Calculated properties

RbKIn2Sb2H2 (Pm) by PET-OMat-S (machine-learned potential) -> enthalpy of mixing ΔH$_{mix}$ from the R3m end members KInSbH and RbInSbH 0.324 meV/atom
RbK3In4Sb4H4 (R3m) by PBEsol -> enthalpy of mixing ΔH$_{mix}$ from the R3m end members KInSbH and RbInSbH 0.217 meV/atom